Computed values

## TiCoNiGa in I-4m2, at 4 GPa
rMS-RPBEl results
volume: 12.1 Å³ per atom